Crystal	Symmetry	System	measured	Functional	Remark	Result
TiBi2FeO6 (titanium bismuth iron oxide)	No. 148	+3% isotropic strain within the (0001) plane	-	LAK	-	largest spin moment on one atom 3.702 μB
KYFeCl6	P312	-	-	CAM-B3LYP	-	largest spin moment on one atom 3.655 μB
γ-MnS	P63mc	at 3 GPa	MnS (wurtzite, P63mc) at ambient pressure: ordered moment 5 μB (for Mn)	HSE12s	not the ground state	largest spin moment on one atom 4.552 μB
YTiF6 (yttrium titanium fluoride)	No. 225	+1% isotropic strain within the (110) plane	-	r²SCAN	-	largest spin moment on one atom 0.903 μB
BaMnOsO6 (barium manganese osmium oxide)	No. 149	-4.5% isotropic strain within the (0001) plane	-	PBEsol+U	-	largest spin moment on one atom 2.950 μB
CrAs2S4	P-1	-	-	PBEsol	-	largest spin moment on one atom 2.987 μB
Cr3Al4In4	Cm	-	-	HSE06	not the ground state	largest spin moment on one atom 3.944 μB
SrMg2NiF8 (strontium magnesium nickel fluoride)	No. 10	-	-	HISS	-	largest spin moment on one atom 1.822 μB
ScMnCl5	C2/c	spins up-down-up-down	-	HSE06	-	largest spin moment on one atom 4.285 μB; energy relative to the parallel start -2.079 meV per Mn atom
Mo3Fe	Pm-3n	-	-	HISS	-	largest spin moment on one atom 3.219 μB; Poisson's ratio (Hill average) 0.321; longitudinal speed of sound in a polycrystal 6.357 km/s; transverse speed of sound in a polycrystal 3.262 km/s; elastic Debye temperature 443.9 K
BaCaMnO4 (barium calcium manganese oxide)	No. 107	uniaxial ε_[001] = +1.5%, ε⊥ = 0	-	PBEsol	-	largest spin moment on one atom 2.368 μB; energy relative to the unstrained cell 1.007 meV/atom; uniaxial stress, positive in tension 1.579 GPa
CrVF6 (chromium vanadium fluoride)	No. 148	-	-	mBJ	-	largest spin moment on one atom 2.777 μB
Li2MnCl4 (lithium manganese chloride)	No. 121	under biaxial strain of +2.4% in the (001) plane, other dimensions fixed	-	HSE06	-	largest spin moment on one atom 4.299 μB
Ce3Pt4Ge2Si2	Immm	at 3 GPa	-	HSE06	-	largest spin moment on one atom 0.973 μB
SrCrSi4O10	No. 130	-	-	PBEsol+SOC	-	largest spin moment on one atom 3.517 μB; largest orbital moment on one atom, in size 0.039 μB
BaLaMn2S5 (barium lanthanum manganese sulfide)	No. 123	+1.5% isotropic strain within the (001) plane	-	HSE06	-	largest spin moment on one atom 4.200 μB
IrPt4Ag3	P3m1	+1% biaxial strain in the (0001) plane	-	PBEsol	doubtful	largest spin moment on one atom 0.146 μB
RbCr5S8 (rubidium chromium sulfide)	No. 12	-	-	PBEsol+SOC	-	largest spin moment on one atom 2.914 μB; largest orbital moment on one atom, in size 0.022 μB
CrInTe4 (chromium indium telluride)	No. 10	uniaxial strain ∥ [010]: -3%	-	M06-SX	-	largest spin moment on one atom 3.329 μB
MnZnF4 (manganese zinc fluoride)	No. 2	-	-	r2SCAN50	not the ground state	largest spin moment on one atom 4.497 μB
Sc2MnTeO8	Cmmm	spins ferromagnetic	-	HSE06	-	largest spin moment on one atom 3.010 μB; median energy of the optical transitions 7.892 eV
MnAlSbS	No. 160	-	-	HSEsol	not the ground state	largest spin moment on one atom 4.525 μB
SrCaFeN2 (strontium calcium iron nitride)	No. 12	uniaxial strain ∥ [100]: -0.75%	-	MS2	-	largest spin moment on one atom 2.661 μB
C12H14MnN4O14	P-1	at 1.5 GPa	-	LDA+U	-	largest spin moment on one atom 3.894 μB
TiBrI2	No. 40	uniaxial strain ∥ [010]: +2%	-	M06-SX	-	largest spin moment on one atom 0.954 μB
Ba2IrInO6	C2/m	-	-	HSE06	-	largest spin moment on one atom 1.225 μB
TiNiGe	P-6m2	on the lattice of TiIrGe	-	LDA	doubtful	largest spin moment on one atom 0.000 μB
Cr-Ru-Ir-Ga compound CrRuIrGa	No. 160	uniaxial strain ∥ [1-100]: -2%	-	PBEsol	doubtful: the result may have an error that comes from the set-up or the analysis	largest spin moment on one atom 2.147 μB
TaNbVO6	Cm	spins up-up-down	-	HSE06	-	largest spin moment on one atom 2.613 μB
SrCoPdO6 (strontium cobalt palladium oxide)	No. 162	uniaxial strain ∥ [0001]: +1%	-	PBEsol	-	largest spin moment on one atom 1.132 μB; uniaxial stress, positive in tension 0.822 GPa
Mg2MnN3 (magnesium manganese nitride)	No. 2	uniaxial strain ∥ [001]: -3%	-	HSE06	-	largest spin moment on one atom 1.687 μB
VGaF3	Pm-3m	+2% biaxial strain in the (001) plane, other dimensions held	-	PBEsol+U	-	largest spin moment on one atom 2.749 μB